F_i at the undissociated 60° dislocation core in Si (silicon) (space group Fd-3m) (Burgers vector 1/2⟨110⟩, line along ⟨110⟩, glide plane (111), core structure: glide set, with a 5/7 ring and its core atoms paired along the line, one defect per 15.4 Å of line) was studied in r2SCAN, where its distance between F and its closest neighboring atom at the core, charge +1 equals 1.83 angstrom, its Löwdin charge on F at the dislocation core in charge state +1 equals -0.42 e, its distance from the dislocation core center to the most stable site, q = +1 equals 3.1 angstrom and its excess Voronoi volume, in the undecorated dislocation core, of the lowest-energy site for defect charge +1 equals 7.3 %.